Computed values

- Ga₃AlPSb₃ (No. 8), biaxial ε_∥ = +2%, (010) plane: B1WC computed band gap E_g 0.59 eV
- Cd₂OS (No. 156): r2SCAN meta-GGA minimum optical phonon frequency ω_min at the Γ point (imaginary modes negative) 42.12 cm^-1
- MnCuF₆ (No. 148): CHGNet 0.3.0 (machine-learned potential) (remark: not the ground state) C44 38.58 GPa, Poisson's ratio (Hill) 0.204, polycrystalline longitudinal sound velocity 4.200 km/s, transverse sound velocity v_t of the polycrystalline aggregate 2.562 km/s, θ_D from the mean sound velocity 364.2 K
- SnGe2Si2 (Imm2): DFT (PBEsol) electronic density of states near the Fermi level (within about 0.2 eV) 0.034 states/eV per atom
- Ga₄AlAs₄N (No. 1): r2SCAN meta-GGA (remark: doubtful) ε(0) 13.7
- Nb₂Ni (No. 140): PET-OMat-S (machine-learned potential) bulk modulus 186 GPa
- MgSbO₃ (No. 148): DFT (PBEsol) (remark: without LO-TO splitting) highest-frequency Γ mode without LO–TO splitting 636 cm^-1
- Ag4InGaO8 (I-4): SG4 V/N 11.5 Å³/atom
- K₂BaSnI₆ (No. 146), ε_[112̄0] = -0.8%, uniaxial: DFT (PBEsol) V/N 47.1 Å³/atom
- Pd₅Sn (No. 12): LAK (remark: doubtful: it includes the strain energy of another functional's geometry) formation enthalpy -0.26 eV per atom
- CSi₅ (No. 156): r2SCAN meta-GGA electronic density of states near the Fermi level (within about 0.2 eV) 0.101 states/eV per atom
- InAlCl6 (C2), +0.5% biaxial strain in the (001) plane: HSE06+D3 distance from chlorine to the furthest atom in its first coordination sphere 2.528 Å, strain along the (001) plane normal -0.124 %